Calculated properties

GaBr2 [C2/m] was studied in r2SCAN+rVV10, where its cell volume per atom equals 31.4 Å^3/atom.
AuPd₃Zr₄ [Pm, no. 6] was studied in r2SCAN+D3(BJ)-ATM, where its cell volume per atom equals 19.2 Å^3/atom.